Computed values

hexagonal LuAgSi (P-62m, hexagonal), free carriers (electrons) / r2SCAN+SOC (remark: The undoped crystal's own electrons and holes change the coefficient by 10 μV/K or more up to 10²⁰ per cm³ at 300 K, up to 10²¹ at 600 K and up to 10²¹ at 900 K, and the second set's often at heavier doping and lower temperature too. Those values hang on the overlap, and on giving electrons and holes the same relaxation time. r2SCAN can close a real gap. HSE06 gives these bands no gap) / peak thermoelectric power factor per relaxation time at room temperature 1.0 ×10¹⁰ W/(m K² s) / peak thermoelectric power factor per relaxation time at 600 K 2.8 ×10¹⁰ W/(m K² s) / peak thermoelectric power factor per relaxation time at 900 K 5.0 ×10¹⁰ W/(m K² s)
Ca2TiO4 (Pnma), holes / r2SCAN+SOC / peak thermoelectric power factor per relaxation time at room temperature 8.9 ×10¹⁰ W/(m K² s) / peak thermoelectric power factor per relaxation time at 600 K 12 ×10¹⁰ W/(m K² s) / peak thermoelectric power factor per relaxation time at 900 K 14 ×10¹⁰ W/(m K² s)
X1-lutetium monosilicate, free carriers (electrons) / r2SCAN+SOC / peak thermoelectric power factor per relaxation time at room temperature 2.8 ×10¹⁰ W/(m K² s) / peak thermoelectric power factor per relaxation time at 600 K 7.5 ×10¹⁰ W/(m K² s) / peak thermoelectric power factor per relaxation time at 900 K 13 ×10¹⁰ W/(m K² s)
IrSbAs (P21/c), holes / r2SCAN+SOC (remark: The undoped crystal's own electrons and holes change the coefficient by 10 μV/K or more up to 10¹⁸ per cm³ at 900 K, and the second set's often at heavier doping and lower temperature too. Those values hang on the gap, and on giving electrons and holes the same relaxation time. r2SCAN usually makes a gap too narrow. HSE06 gives these bands a gap of 1.22 eV) / peak thermoelectric power factor per relaxation time at room temperature 20 ×10¹⁰ W/(m K² s) / peak thermoelectric power factor per relaxation time at 600 K 53 ×10¹⁰ W/(m K² s) / peak thermoelectric power factor per relaxation time at 900 K 76 ×10¹⁰ W/(m K² s)
orthorhombic Mg2AlTaN4 (Pmn2_1, orthorhombic), p-type conduction / r2SCAN+SOC / peak thermoelectric power factor per relaxation time at room temperature 19 ×10¹⁰ W/(m K² s) / peak thermoelectric power factor per relaxation time at 600 K 37 ×10¹⁰ W/(m K² s) / peak thermoelectric power factor per relaxation time at 900 K 43 ×10¹⁰ W/(m K² s)
rhombohedral La2CoAlO6 (R-3, rhombohedral), free carriers (electrons) / HSE06+SOC / peak thermoelectric power factor per relaxation time at room temperature 13 ×10¹⁰ W/(m K² s) / peak thermoelectric power factor per relaxation time at 600 K 31 ×10¹⁰ W/(m K² s) / peak thermoelectric power factor per relaxation time at 900 K 45 ×10¹⁰ W/(m K² s)
filled skutterudite ThRu4P12, p-type conduction / HSE06+SOC / peak thermoelectric power factor per relaxation time at room temperature 2.0 ×10¹⁰ W/(m K² s) / peak thermoelectric power factor per relaxation time at 600 K 5.3 ×10¹⁰ W/(m K² s) / peak thermoelectric power factor per relaxation time at 900 K 9.0 ×10¹⁰ W/(m K² s)
hexagonal BaZnOTe (P6_3mc, hexagonal), p-type conduction / r2SCAN+SOC / peak thermoelectric power factor per relaxation time at room temperature 3.6 ×10¹⁰ W/(m K² s) / peak thermoelectric power factor per relaxation time at 600 K 9.5 ×10¹⁰ W/(m K² s) / peak thermoelectric power factor per relaxation time at 900 K 17 ×10¹⁰ W/(m K² s)